Computed values

Task: estimate the HSE06-D3(BJ)//r²SCAN+rVV10 result for the reaction O-H* + Ru(EtCp)2 → O-Ru(EtCp)* + EtCpH (Ru(EtCp)2 = bis(ethylcyclopentadienyl)ruthenium) at a full inhibitor layer of butanethiol (bound by BuSH + OH* → C4H9S* + H2O; 5.2 per nm²), less one molecule per cell, on a-InGaZnO4 (6.9 OH/nm²) (surface cell area 1.16 nm²) (remark: not checked against measurements; one patch of a glass that a learned potential made; the reference layer relaxed to a lower form; the slab has a lower form).
Answer: ΔE_rxn (separated reactants → separated products) 2.43 eV